Formula & Case & Functional & Remark & Result \\
\hline
alpha-quartz GeO₂ & F–F complex (FO–FO), charge -1, spin 1/2, about C1 symmetry, nucleus: F with 1 Ge at 1.83 Å, part of the defect, 1.83 Å from the atom with the most spin & r2SCAN on HSE06 geometries & this charge is never the stable one; in a test radical the isotropic part was over 25% off the all-electron value & ¹⁹F isotropic hfc constant -42.9 MHz; ¹⁹F dipolar hyperfine coupling T (A∥ = A_iso + 2T) 23.8 MHz \\
tetragonal TiSrO₃ & substitutional Ag on the Ti site (AgTi), net spin 2 μB at charge -1 and 1 μB at charge -2 & HISS & depends on the cell's size; may include a distortion of the host itself & ΔQ in the one-dimensional configuration coordinate diagram (-1/-2) 3.94 amu^½ Å; maximum displacement of any atom between the q = -1 and q = -2 geometries 0.27 Å \\
the reactant complex of the gas-phase ligand exchange InH(CH3)2 + AlH3 → InH2(CH3) + AlH2(CH3) & singlet & r2SCAN-D4//ωB97X-D3(BJ) & not checked against measurements & H_rel (298 K, separated reactants as zero) -132.4 kJ/mol \\
reaction RuCp2(g) + 3 Al(C2H5)3(g) → RuAl(s) + 2 AlCp(g) + 6 C2H4(g) + 3 C2H6(g) + 3/2 H2(g) & - & optB88-vdW//rev-vdW-DF2 & this method missed its lab check, putting depositions too far uphill & E_elec(products) − E_elec(reactants) 3.36 eV; reaction free energy at 200 °C with each gas at 1 bar -2.57 eV; reaction free energy at 300 °C with each gas at 1 bar -3.67 eV; reaction free energy at 400 °C with each gas at 1 bar -4.75 eV \\
clean (110) facet of GaP & etch step *GaF2 + F2(g) → *GaF2-F + F (on 1 P), where F is shared with Ga (F2 splitting its F-F bond; once the site has reacted with 2 F2), 1.25 nm² cell & transition-state theory on RPBE//r2SCAN+rVV10 & not checked against measurements; a barrierless path may exist; a higher saddle may lie on the way; a lower path may exist; a surface atom is also pulled from its site; the molecule first splits at other atoms; the saddle covers only a later part of the step & log10(k/s⁻¹) for barrier crossing from the start of the reaction path at 25 °C 2.7; log10(k/s⁻¹) for barrier crossing from the start of the reaction path at 250 °C 6.9; log10(k/s⁻¹) for barrier crossing from the start of the reaction path at 600 °C 9.2 \\
aqueous cleavage of the Si-C bond of Si(OH)2F-CH2SiH3 (a cluster model of SiC or SiCO) by water (helped by ethylenediamine) & 3 further explicit waters, etchant at 1 mol/L, associative path & LC-ωPBE-D3(BJ)/SMD//B3LYP-D4 & this method missed its lab check & Gibbs free energy of the reactant complex relative to the separated reactants at 25 °C -2.5 kJ/mol; Gibbs free energy of the first transition state (Si-O bond formation and 2 H transfers) relative to the separated reactants at 25 °C 34.2 kJ/mol; free energy ΔG of the reaction intermediate referenced to infinitely separated reactants (adduct, 25 °C) 27.2 kJ/mol; G(TS2) − ΣG(isolated reactants) for Si–C breaking with 2 H transfers at 25 °C 122.7 kJ/mol; Gibbs free energy of the product complex relative to the separated reactants at 25 °C -82.7 kJ/mol \\
gaseous Zr(NEtMe) & name: (ethylmethylamido)zirconium & binary-encounter-Bethe (BEB) theory on G0W0 levels//ωB97X-D3(BJ) & not checked against measurements; a ground state's spin is unsure & total cross section for ionization by electron impact at 8 eV 1.99 Å²; total cross section for ionization by electron impact at 10 eV 3.76 Å²; total cross section for ionization by electron impact at 12 eV 5.31 Å²; total cross section for ionization by electron impact at 15 eV 7.52 Å²; total cross section for ionization by electron impact at 20 eV 11.2 Å²; total cross section for ionization by electron impact at 30 eV 15.7 Å² \\
a-InGaZnO₄ & Ga atom (neighbours O at 1.77, 1.83 and 1.88 Å; nearest metal In at 2.85 Å; 2.5 Å from the defect) at an O vacancy holding one H (charge 0; as H on metal; the missing O was bonded to 1 In, 1 Ga and 2 Zn; nearest metals Zn at 2.0 Å, Zn at 2.0 Å, Ga at 2.5 Å, In at 2.6 Å and Ga at 3.3 Å) & r²SCAN & a learned potential made the glass; this form is never the stable one in HSE06 & l = 0 component of the spin population in the atom's PAW augmentation sphere 0.022 electrons; p-projected spin density integrated over the atomic PAW sphere 0.046 electrons; on-site d spin population (PAW sphere) 0.018 electrons \\